Calculated properties

Experiment gives Cu2S (phase not stated) a band gap of 1.2 eV. Cu2S in P21 was studied in HSE06, where its theoretical band-gap energy equals 0.69 eV.